Simulation summary

We ran r²SCAN on P on N's site next to interstitial H in wurtzite GaN (space group P63mc) (charge +1) (remark: such values missed their lab check, which had only other elements) and found that its Ga 2p binding energy shift relative to defect-free bulk in the initial-state approximation (single atom 1.7 Å from the defect centre) is 1.50 eV, its Ga 2p ΔBE (initial state, defective minus perfect crystal, 2-atom average at 2.5 Å from the defect center) is 0.56 eV, its Ga 2p binding energy shift relative to defect-free bulk in the initial-state approximation (single atom 2.6 Å from the defect centre) is 0.54 eV, its Ga 2p binding energy shift relative to defect-free bulk in the initial-state approximation (single atom 3.2 Å from the defect centre) is 0.56 eV and its Ga 2p ΔBE (initial state, defective minus perfect crystal, 2-atom average at 3.5 Å from the defect center) is 0.46 eV.